crystal, space group, theory, principal EFG component Vzz at the Cs site [×10²¹ V/m²], cesium electric field gradient (EFG) asymmetry parameter, abs(CQ) for Cs [MHz], Cs NQR frequency ν_NQR (highest line) [MHz], principal EFG component Vzz at the Pb site [×10²¹ V/m²], lead electric field gradient (EFG) asymmetry parameter
orthorhombic PbCsCl3, Pnma, r²SCAN+rVV10, 2.84, 0.51, 0.236, 0.049, 1.25, 0.45